| Formula | Symmetry | Functional | Result |
|---|---|---|---|
| YPdPtAg | Pmmm | DFT-r2SCAN | V_zz at the Ag nucleus -7.06 ×10²¹ V/m²; asymmetry parameter of the electric field gradient at Ag 0.46 |
| Ba3MnTi2O9 | P63mc | r2SCAN+U | V_zz at the Mn nucleus -1.15 ×10²¹ V/m²; asymmetry parameter of the electric field gradient at Mn 0.01; Mn NQCC (absolute value) 9.17 MHz; highest-frequency Mn NQR line 2.75 MHz |
| CaGeBr4 | C2/m | r2SCAN+rVV10 | V_zz at the Ca nucleus 0.71 ×10²¹ V/m²; asymmetry parameter of the electric field gradient at Ca 0.28; Ca NQCC (absolute value) 0.705 MHz; highest-frequency Ca NQR line 0.150 MHz; V_zz at the Ge nucleus 0.81 ×10²¹ V/m²; asymmetry parameter of the electric field gradient at Ge 0.43 |
| Y2RuRhAl | Imm2 | DFT-r2SCAN | V_zz at the Rh nucleus -16.3 ×10²¹ V/m²; asymmetry parameter of the electric field gradient at Rh 0.49; V_zz at the Al nucleus 4.15 ×10²¹ V/m²; asymmetry parameter of the electric field gradient at Al 0.52; Al NQCC (absolute value) 14.7 MHz; highest-frequency Al NQR line 4.21 MHz |